With MS-B86bl, we obtain for TaVO5 in Pnma (remark: doubtful: it includes the strain energy of another functional's geometry) an energy of formation of -2.50 eV per atom.

With HSE12s, we obtain for In substituting for Al in Mg2RhAl4Ge2 in C2/m (1 in 16) a density of states within about 0.4 eV of the Fermi level of 0.195 states/eV per atom.

Calculations on gallium incorporated on the germanium sublattice in RuNiGe4 in I4/mcm (12.5% Ga substitution) with HSEsol yield a density of states within about 0.4 eV of the Fermi level of 0.305 states/eV per atom.

With TPSS, we obtain for tin incorporated on the germanium sublattice (site 1 of 2) in strontium digermanide in R-3m (1 out of 16) (remark: doubtful: it includes the strain energy of another functional's geometry) a substitution energy of 0.00 eV.

With DFT-r2SCAN, we obtain for neutral palladium on the zirconium site (next to 5 Ge, 6 Pd and 4 Zr) in ZrPdGe in P2_1/m (simulation box of 36 atoms) a mean outward shift of the defect site's first shell of neighbours of -0.016 Å and a largest shift of a host atom of 0.121 Å.

With DFT-r2SCAN, we obtain for lanthanum incorporated on the strontium sublattice in SrPdSb in I4_1md (1 out of 10) a density of states within about 0.4 eV of the Fermi level of 0.413 states/eV per atom.

With DFT-r2SCAN, we obtain for YbMgSi in Pnma (remark: doubtful) a lattice constant a of 7.241 Å, a lattice constant b of 4.340 Å and a lattice constant c of 8.312 Å.

Calculations on antimony incorporated on the tin sublattice in Zr5Sn3Si in P6_3/mcm (1 out of 12) with DFT-HSE06 (remark: doubtful: it includes the strain energy of another functional's geometry) yield a substitution energy of -0.61 eV.

Calculations on niobium incorporated on the molybdenum sublattice in a sheet of molybdenum ditelluride (1 out of 12) with DFT (LDA) (remark: doubtful: it includes the strain energy of another functional's geometry) yield a substitution energy of -0.35 eV.

Calculations on the (11-20) surface of BaSr2Cu in R-3m (10.9-Å-thick slab) with r2SCAN+SOC yield a work function of 2.47 eV.

Calculations on Hf2MnPd9 in P4/mmm with DFT-PBEsol yield a density of states within about 0.4 eV of the Fermi level of 0.493 states/eV per atom, a spin polarisation near the Fermi level of 15.80 % and a largest spin moment on one atom of 4.015 μB.

With GW (G0W0@PBEsol), we obtain for calcium thiosilicate in Fddd a calculated band gap of 4.18 eV.

Calculations on AuSn5P4 in I4/mmm with DFT-PBEsol yield a calculated band gap of 0.00 eV.

Calculations on AuAg4In in Cmmm with DFT-r2SCAN yield a volume of 18.0 Å³ per atom.

Calculations on mercury incorporated on the indium sublattice (next to 1 In and 3 Se) in In2GaSe3 in C2/m (1 out of 12) with r2SCAN+D3(BJ)-ATM yield a substitution energy of 1.51 eV.

With DFT-PBEsol, we obtain for a neutral Ti interstitial in CuAlTiS4 in Imma (28-atom cell, from the pure elements) a defect formation energy of -0.95 eV.